BiSb$_{3}$SeS$_{2}$Te$_{3}$ in Cm, #8
functional: DFT (LDA)
remark: doubtful: it includes the strain energy of another functional's geometry
excess enthalpy over a mechanical mixture of R3m BiSb$_{3}$Se$_{3}$Te$_{3}$ and R3m BiSb$_{3}$S$_{3}$Te$_{3}$: -1.753 meV per atom

Bi$_{2}$Sb$_{6}$Se$_{5}$STe$_{6}$ in Pm, #6
functional: r2SCAN+D4
remark: doubtful: it includes the strain energy of another functional's geometry
excess enthalpy over a mechanical mixture of R3m BiSb$_{3}$Se$_{3}$Te$_{3}$ and R3m BiSb$_{3}$S$_{3}$Te$_{3}$: 2.901 meV per atom